Calculated properties

crystal; space group; theory; energy separation between the two highest valence bands [eV]
BrGa2ITe2; Cm; r²SCAN+rVV10; 0.03
MoO12Y6; R-3; DFT-r2SCAN; 0.00
Br2Pb3Po2; C2/m; r²SCAN+rVV10; 0.68
GeNaO12P3Ti; R-3; DFT-r2SCAN; 0.00
NdS6Sm2Tl3; C2/m; r²SCAN+rVV10; 1.07
Cl6CsIn3K2; C2/m; r²SCAN+rVV10; 0.55
C6H4BrNO3; P2_1/c; r²SCAN+rVV10; 0.00
C19H13IN2O2; P2_1; r²SCAN+rVV10; 0.00
AgBr6CsSn; P312; r²SCAN+rVV10; 0.00
GeSe4Tl2Zn; I-42m; r²SCAN+rVV10; 0.74
Ba2Sn; Fm-3m; DFT-r2SCAN; 0.00
O7P2SnZn; P-1; DFT-r2SCAN; 0.28
C19H15N3; P-1; r²SCAN+rVV10; 0.09
Pb2Te3Tl2; C2/m; r²SCAN+rVV10; 0.34
Ca2O8Te3; P-1; DFT-r2SCAN; 0.06
AlGe2KO6; C2/c; DFT-r2SCAN; 0.00
Ca2O4Pt; Pbam; DFT-r2SCAN; 0.36
CaO4S; I4_1/amd; DFT-r2SCAN; 0.03
K3Tm2SbTe6; C2/m; r²SCAN+rVV10; 0.14
AlAuSe2; I-42m; r²SCAN+rVV10; 0.29
ilmenite-type O3SnTi; R-3; r²SCAN+rVV10; 2.44
C9H14N4NiS4; P-1; r²SCAN+rVV10; 0.09
K7NbP4; Pmn21; r²SCAN+rVV10; 0.00
Cd2Fr2STe2; C2/m; r²SCAN+rVV10; 0.10
Ba4PoSe3; Pmmm; r²SCAN+rVV10; 0.01
H7Na5O18S4; P-1; DFT-r2SCAN; 0.00
P2Sr4Te; Fd-3m; r²SCAN+rVV10; 0.00
BaSrZnS3; Pnma; r²SCAN+rVV10; 0.00
BiGeO6Sb; P312; DFT-r2SCAN; 1.25
RaSe3Sr2; P-3m1; r²SCAN+rVV10; 0.00
K2O4SmTb; P2/m; DFT-r2SCAN; 0.00
LiNa3O5Te; P-1; DFT-r2SCAN; 0.00